Simulation summary

tungsten sulfide WS2, sheet, in-plane εxx = εyy = +1% / DFT-PBEsol / energy difference ΔE with respect to the unstrained lattice 2.998 meV/atom / mean in-plane 2D stress (positive = tensile) 1.796 N/m
zirconium tantalum carbide ZrTaC2 in P4/mmm / DFT-r2SCAN / V/N 12.0 A^3/atom
CdHgSeTe in P3m1, +4.5% [0001]/[11-20] shear strain / Stillinger-Weber (force field) / energy difference ΔE with respect to the unstrained lattice 3.461 meV/atom / τ 0.792 GPa
zirconium platinum sulfide ZrPtS4 in P2/m, biaxially strained by -3% in the (100) plane / DFT (LDA) / calculated smallest direct gap 0.506 eV
Mn2Fe2Co10NiPd in I4/mmm, biaxially strained by +1% in the (001) plane / DFT-PBEsol / net magnetic moment μ 1.35 Bohr magnetons per atom
rutile TiO2, (100) plane strained biaxially by +3%, remaining dimensions unchanged / DFT-PBE / mean nearest-neighbour distance 1.993 Å / minimum first-shell coordination distance d_min of O 1.993 Å / first-shell O bond distance (max.) 2.051 Å
ordered CdS0.6Te0.4 in I-4m2 / DFT-PBE (remark: doubtful) / directionally averaged hole effective mass (harmonic mean) 0.183 m_0
chromium niobium nitride CrNbN2 in P4/mmm, +0.8% [001] uniaxial strain / DFT-PBEsol / V/N 9.7 A^3/atom